Computed values

Within transition-state theory on RPBE//r2SCAN+rVV10, the reaction O-InMe2* + MeNH2 → O-InMe(NHMe)* + CH4 (co-reactant's ligand exchange; following O-H* + InMe3 → O-InMe2* + CH4; the grafted In is bonded to one O and one OH of the surface) on α-cristobalite SiO2(101) with a single-silanol surface concentration of 4.9 × 10¹⁴ cm⁻² (lateral cell size 1.63 nm²) (remark: r2SCAN+rVV10 missed its lab check on barriers) is found to have a log10(k_f/s⁻¹) at 100 °C starting from the adsorbed pre-reaction complex of -3.0, a log10(k_f/s⁻¹) at 200 °C starting from the adsorbed pre-reaction complex of 0.3, a log10(k_f/s⁻¹) at 300 °C starting from the adsorbed pre-reaction complex of 2.4 and a log10(k_f/s⁻¹) at 400 °C starting from the adsorbed pre-reaction complex of 3.9.